With AMSET (on r²SCAN's bands), we obtain for CdI2-type ZrSe2 a μ_e in the photodiode of 34.8 cm2/V·s and a hole mobility in the photodiode of 40.4 cm2/V·s.

Calculations on hexagonal YGaO3 (P63cm) (wavelength: 213, thickness: 1000, diameter: 30, bias: 2, gap: HSE06, bands: semilocal, electron mobility: 100, hole mobility: 10, permittivity: 13.8) with a device simulation on DFT inputs (remark: with an input set by hand) yield a μ_e in the photodiode of 100.0 cm2/V·s and a hole mobility in the photodiode of 10.0 cm2/V·s.

Calculations on delafossite CuAlO2 (R-3m) with AMSET (on r²SCAN's bands) yield a μ_e in the photodiode of 107.5 cm2/V·s and a hole mobility in the photodiode of 12.1 cm2/V·s.

With AMSET (on r²SCAN's bands), we obtain for AuScS2 (R-3m) (wavelength: 700, thickness: 2000, diameter: 50, bias: 3, gap: HSE06, bands: semilocal) a μ_e in the photodiode of 49.6 cm2/V·s and a hole mobility in the photodiode of 116.2 cm2/V·s.

Calculations on PbGe3Se4 (Pm) with AMSET (on HSE06's bands) yield a μ_e in the photodiode of 44.0 cm2/V·s and a hole mobility in the photodiode of 28.0 cm2/V·s.

Calculations on Sr7SiN6 (Pbcn) with AMSET (on r²SCAN's bands) yield a μ_e in the photodiode of 81.3 cm2/V·s and a hole mobility in the photodiode of 1.9 cm2/V·s.

Calculations on Zn3BeS4 (R3m) with AMSET (on r²SCAN's bands) yield a μ_e in the photodiode of 271.1 cm2/V·s and a hole mobility in the photodiode of 34.1 cm2/V·s.

Calculations on Pb3WO6 (C2/c) with AMSET (on r²SCAN's bands) yield a μ_e in the photodiode of 7.3 cm2/V·s and a hole mobility in the photodiode of 2.6 cm2/V·s.

Calculations on chalcopyrite MgGeAs2 (wavelength: 940, thickness: 600, diameter: 5, bias: 1.2, gap: HSE06, bands: hse06, shift: -0.18) with AMSET (on HSE06's bands) (remark: with an input set by hand) yield a μ_e in the photodiode of 2747.1 cm2/V·s and a hole mobility in the photodiode of 390.6 cm2/V·s.

Calculations on orthorhombic perovskite LaGaO3 with AMSET (on r²SCAN's bands) yield a μ_e in the photodiode of 75.8 cm2/V·s and a hole mobility in the photodiode of 7.1 cm2/V·s.

With AMSET (on r²SCAN's bands), we obtain for Sr3Ga2N4 (Pnna) (wavelength: 355, thickness: 2000, diameter: 50, bias: 3, gap: HSE06, bands: semilocal, shift: 0.34) (remark: with an input set by hand) a μ_e in the photodiode of 69.6 cm2/V·s and a hole mobility in the photodiode of 1.4 cm2/V·s.

Calculations on Nb3SBr4Cl3 (P3m1) (wavelength: 355, thickness: 2000, diameter: 50, bias: 3, gap: HSE06, bands: semilocal) with AMSET (on r²SCAN's bands) yield a μ_e in the photodiode of 3.2 cm2/V·s and a hole mobility in the photodiode of 1.7 cm2/V·s.

Calculations on Hg3ZnS4 (P-43m) with AMSET (on r²SCAN's bands) yield a μ_e in the photodiode of 635.8 cm2/V·s and a hole mobility in the photodiode of 9.9 cm2/V·s.

With AMSET (on r²SCAN's bands), we obtain for Mg3V2O8 (Cmce) a μ_e in the photodiode of 3.4 cm2/V·s and a hole mobility in the photodiode of 5.0 cm2/V·s.

Calculations on ilmenite-type ZnGeO3 with AMSET (on r²SCAN's bands) yield a μ_e in the photodiode of 205.6 cm2/V·s and a hole mobility in the photodiode of 5.9 cm2/V·s.

With AMSET (on HSE06's bands), we obtain for In6S7 (P21/m) a μ_e in the photodiode of 47.7 cm2/V·s and a hole mobility in the photodiode of 37.0 cm2/V·s.

Calculations on Sr3SbBr3 (Pm-3m) with AMSET (on r²SCAN's bands) yield a μ_e in the photodiode of 15.5 cm2/V·s and a hole mobility in the photodiode of 21.6 cm2/V·s.

Calculations on Bi2MgO5 (Pbca) with AMSET (on r²SCAN's bands) yield a μ_e in the photodiode of 50.7 cm2/V·s and a hole mobility in the photodiode of 1.2 cm2/V·s.

With AMSET (on r²SCAN's bands), we obtain for BiMgO3 (R3) (wavelength: 430, thickness: 2000, diameter: 80, bias: 5, gap: HSE06, bands: semilocal) a μ_e in the photodiode of 12.5 cm2/V·s and a hole mobility in the photodiode of 5.6 cm2/V·s.

Calculations on Sr7HfN6 (Pbcn) with AMSET (on r²SCAN's bands) yield a μ_e in the photodiode of 53.6 cm2/V·s and a hole mobility in the photodiode of 0.7 cm2/V·s.

Calculations on HgCd2Te2Se (I-4m2) (wavelength: 850, thickness: 600, diameter: 5, bias: 1.2, gap: G0W0, bands: hse06) with AMSET (on HSE06's bands) yield a μ_e in the photodiode of 959.6 cm2/V·s and a hole mobility in the photodiode of 66.9 cm2/V·s.

Calculations on LaTeCl (Pnma) with AMSET (on r²SCAN's bands) yield a μ_e in the photodiode of 32.2 cm2/V·s and a hole mobility in the photodiode of 16.3 cm2/V·s.

Calculations on PrSeBr (P21/c) (wavelength: 200, thickness: 2000, diameter: 50, bias: 3, gap: HSE06, bands: semilocal) with AMSET (on r²SCAN's bands) yield a μ_e in the photodiode of 12.4 cm2/V·s and a hole mobility in the photodiode of 6.6 cm2/V·s.

With AMSET (on r²SCAN's bands), we obtain for BaCuScS3 (Cmcm) a μ_e in the photodiode of 21.5 cm2/V·s and a hole mobility in the photodiode of 17.0 cm2/V·s.